Simulation summary

PBEsol predicts that rutile TiO2 with 1 Y for Ti and 1 Sb for Ti in 8 formula units (lowest arrangement found, stress-free, space group C2/m) (remark: not checked against measurements) has a minimum Γ-point optical phonon wavenumber (24-atom cell, without LO/TO splitting) of 21 cm^-1 and a highest optical phonon frequency at q = 0 (24-atom cell, no non-analytical correction) of 806 cm^-1.